zinc-blende InP in F-43m, Li on In's site, charge -2, atom: P with 1 Li at 2.43 Å and 3 In at 2.52 Å, 2.4 Å from the defect by r2SCAN ΔSCF (remark: such values missed their lab check, which had only other elements; one k-point can split like atoms by about 0.3 eV) => P 2p core-level binding energy shift from the defect-free crystal -1.02 eV, P 2p BE shift due to initial-state effects, relative to the perfect lattice -1.08 eV, core-hole screening component of the phosphorus 2p XPS chemical shift vs. the defect-free crystal 0.06 eV